HSE run on diamond-cubic Ge, arsenic-vacancy pair (As_Ge–V_Ge), N↑ − N↓ equivalent to 0 μB at q = -1 and 1 μB at q = -2 (remark: the spin is unsure; other motions may carry the capture; depends on the cell's size; such barriers missed their lab check, and real ones can be far lower) finished: Marcus barrier for hole capture in charge state -2 = 0.45 eV
r²SCAN run on zinc-blende GaP (F-43m), Ir on Ga's site, net spin 0 μB at charge 0 and 1 μB at charge -1, in a metastable form at charge -1 (remark: the spin is unsure; such barriers missed their lab check, and real ones can be far lower) finished: Marcus barrier for electron capture in charge state 0 = 0.73 eV, Marcus barrier for hole capture in charge state -1 = 1.24 eV
r²SCAN run on cubic Y2O3, substitutional titanium impurity at the yttrium site, 6-fold O-coordinated Y site, mean distance 2.28 Å, total magnetic moment 0 μB for q = +1 and 1 μB for q = 0 (remark: such barriers missed their lab check, and real ones can be far lower) finished: Marcus barrier for electron capture in charge state +1 = 0.02 eV
HISS run on m-ZrO2, substitutional platinum impurity at the zirconium site, N↑ − N↓ equivalent to 1 μB at q = -3 and 0 μB at q = -4, higher-lying local minimum at q = -3 (remark: it has rearranged away from the named sites; one charge is never the lowest (negative U); the host also self-traps holes; such barriers missed their lab check, and real ones can be far lower) finished: Marcus barrier for hole capture in charge state -4 = 1.51 eV
HISS run on cubic In2O3, substitutional cadmium impurity at the indium site, 6-fold O-coordinated In site, mean distance 2.19 Å, total magnetic moment 2 μB for q = +1 and 1 μB for q = 0 (remark: the same atoms are lower as another defect; the carrier changes its orbital on the way; the host also self-traps holes; such barriers missed their lab check, and real ones can be far lower) finished: Marcus barrier for hole capture in charge state 0 = 0.00 eV
HISS run on β-Si3N4 (P63/m), Mg on Si's site next to Si on N's site, on the N site with 3 Si neighbours at a mean 1.73 Å, net spin 1 μB at charge +2 and 0 μB at charge +1, in a metastable form at charge +2 (remark: such barriers missed their lab check, and real ones can be far lower) finished: Marcus barrier for electron capture in charge state +2 = 2.17 eV, classical barrier for hole capture at charge state +1 (configuration-coordinate diagram) = 0.19 eV, Marcus barrier for hole capture in charge state +1 = 0.12 eV
DD-r2SCAN run on tetragonal ZrSiO4 (I4_1/amd, No. 141), oxygen vacancy, N↑ − N↓ equivalent to 0 μB at q = 0 and 1 μB at q = -1 (remark: such barriers missed their lab check, and real ones can be far lower) finished: Marcus barrier for electron capture in charge state 0 = 0.02 eV
HISS run on α-quartz SiO2 (P3221), Sn on Si's site next to a vacancy of Si, net spin 1 μB at charge -1 and 0 μB at charge -2, in a metastable form at charge -2 (remark: the same atoms are lower as another defect; it has rearranged away from the named sites; one vibration describes it poorly; the carrier changes its orbital on the way; such barriers missed their lab check, and real ones can be far lower) finished: Marcus barrier for electron capture in charge state -1 = 1.06 eV, Marcus barrier for hole capture in charge state -2 = 0.99 eV
HSE run on zinc blende CdTe, cadmium vacancy, N↑ − N↓ equivalent to 1 μB at q = -1 and 0 μB at q = -2 (remark: one charge is never the lowest (negative U); from an extrapolated curve; such barriers missed their lab check, and real ones can be far lower) finished: Marcus barrier for electron capture in charge state -1 = 0.84 eV, classical barrier for hole capture at charge state -2 (configuration-coordinate diagram) = 0.11 eV, Marcus barrier for hole capture in charge state -2 = 0.05 eV
HSE run on monoclinic ZnGaInO4 (P2/m, No. 10), tungsten-oxygen pair (W_In–O_i), cation-ordered model, 6-fold O-coordinated In site, mean neighbour distance 2.19 Å, spin moment 1 μB at charge +2 and 0 μB at charge +1, higher-energy local minimum at charge +2 (remark: one charge is never the lowest (negative U); from an extrapolated curve; such barriers missed their lab check, and real ones can be far lower) finished: Marcus barrier for electron capture in charge state +2 = 0.17 eV, Marcus barrier for hole capture in charge state +1 = 0.16 eV
HSE run on sapphire (Al2O3), substitutional arsenic impurity at the oxygen site, N↑ − N↓ equivalent to 0 μB at q = +3 and 1 μB at q = +2, higher-lying local minimum at q = +3 (remark: it has rearranged away from the named sites; one charge is never the lowest (negative U); such barriers missed their lab check, and real ones can be far lower) finished: Marcus barrier for electron capture in charge state +3 = 1.08 eV, classical barrier for hole capture at charge state +2 (configuration-coordinate diagram) = 0.26 eV, Marcus barrier for hole capture in charge state +2 = 0.09 eV
r²SCAN run on ZrHfO4 (Pc, No. 7), scandium-vacancy pair (Sc_Hf–V_O), O site, 2 Hf + 1 Zr neighbours at a mean 2.11 Å, net moment 1 μB at charge -2 and 0 μB at charge -3, metastable form at charge -2 (remark: the pair isn't bound at some charges; from an extrapolated curve; such barriers missed their lab check, and real ones can be far lower) finished: Marcus barrier for electron capture in charge state -2 = 0.15 eV
HSE run on 4H-SiC (P63mc), B on Si's site, on the hexagonal site of Si, net spin 1 μB at charge 0 and 0 μB at charge -1 (remark: from an extrapolated curve; such barriers missed their lab check, and real ones can be far lower) finished: Marcus barrier for electron capture in charge state 0 = 1.08 eV, Marcus barrier for hole capture in charge state -1 = 0.10 eV
DD-r2SCAN run on monoclinic Ga2O3, lithium-vacancy pair (Li_Ga–V_O), CN(Ga site) = 4 O at 1.84 Å on average, CN(O site) = 3 Ga at 1.91 Å on average, total moment 1 μ_B in the +1 charge state and 0 μ_B in the 0 charge state (remark: the host also self-traps holes; such barriers missed their lab check, and real ones can be far lower) finished: Marcus barrier for hole capture in charge state 0 = 0.03 eV
HISS run on monoclinic HfO2 (P2_1/c, No. 14), titanium-hydrogen pair (Ti_Hf–H_i), N↑ − N↓ equivalent to 0 μB at q = -1 and 1 μB at q = -2, higher-lying local minimum at q = -2 (remark: one charge is never the lowest (negative U); the pair isn't bound at some charges; other motions may carry the capture; one vibration describes it poorly; the host also self-traps holes; such barriers missed their lab check, and real ones can be far lower) finished: Marcus barrier for hole capture in charge state -2 = 1.50 eV
HSE run on cubic C (Fd-3m, No. 227), substitutional yttrium, N↑ − N↓ equivalent to 1 μB at q = +2 and 0 μB at q = +1 (remark: may be a broken-symmetry spin state; the spin is unsure; the carrier changes its orbital on the way; such barriers missed their lab check, and real ones can be far lower) finished: Marcus barrier for hole capture in charge state +1 = 0.01 eV
DD-r2SCAN run on diamond cubic Si, antimony-silicon pair (Sb_Si–Si_i), N↑ − N↓ equivalent to 1 μB at q = +2 and 0 μB at q = +1 (remark: it has rearranged away from the named sites; the pair isn't bound at some charges; such barriers missed their lab check, and real ones can be far lower) finished: Marcus barrier for electron capture in charge state +2 = 0.70 eV, Marcus barrier for hole capture in charge state +1 = 0.01 eV
DD-r2SCAN run on rutile GeO2 (P42/mnm), Y on Ge's site, net spin 1 μB at charge 0 and 0 μB at charge -1 (remark: the carrier changes its orbital on the way; from an extrapolated curve; such barriers missed their lab check, and real ones can be far lower) finished: Marcus barrier for electron capture in charge state 0 = 1.16 eV, classical barrier for hole capture at charge state -1 (configuration-coordinate diagram) = 0.02 eV, Marcus barrier for hole capture in charge state -1 = 0.03 eV